At the PBE0-D3(BJ) level, gaseous AsFCl2 shows a R(As-F), central atom-ligand of 1.729 Å, a R(As-Cl), central atom-ligand of 2.162 Å, a q(As) of the central atom, IAO of 1.06 e and a Bader charge of the central As atom of 1.62 e.